Simulation summary

| compound | system | functional | remark | thermodynamic energy threshold E_thr at 0 K [eV] |
|---|---|---|---|---|
| gas-phase ion-pair formation e⁻ + Mo(CO)(CNMe) → Mo(CO)⁺ + CNMe⁻ (as loosely held pieces) + e⁻ | CNMe: methyl isocyanide | PBE0-D3(BJ)//ωB97X-D3(BJ) | not checked against measurements; a ground state's spin is unsure | 8.64 |